antiparallel bilayer of SnSe2 on HfSe2 midway between AbC AcB and AbC BaC stacking, sites lettered from the bottom, anions in capitals, strained to a common lattice
functional: rev-vdW-DF2
remark: not checked against measurements; sensitive to the choice of valence shells
stacking energy ΔE_stack relative to the AbC AcB registry: 19.69 meV per unit cell
vdW gap d_vdW (atomic plane to atomic plane): 3.170 Å

antiparallel SnSe₂ homobilayer with an interlayer registry midway between AbC AcB and AbC BaC, sites lettered from the bottom, anions in capitals
functional: optB86b-vdW
remark: not checked against measurements; sensitive to the choice of valence shells
stacking energy ΔE_stack relative to the AbC AcB registry: 25.27 meV per unit cell
vdW gap d_vdW (atomic plane to atomic plane): 3.073 Å

180°-twisted SnS₂ bilayer with AbC CbA stacking, at -2% biaxial strain, sites lettered from the bottom, anions in capitals
functional: rev-vdW-DF2
remark: not checked against measurements; sensitive to the choice of valence shells
stacking energy ΔE_stack relative to the AbC AcB registry: 74.08 meV per unit cell
vdW gap d_vdW (atomic plane to atomic plane): 3.674 Å

antiparallel PtSe₂ homobilayer with an interlayer registry midway between AbC AcB and AbC BaC, at -4% biaxial strain, sites lettered from the bottom, anions in capitals
functional: HSE06-D3(BJ) on r2SCAN+rVV10 geometries
remark: not checked against measurements; sensitive to the layer spacing, which this method didn't relax
stacking energy ΔE_stack relative to the AbC AcB registry: 36.28 meV per unit cell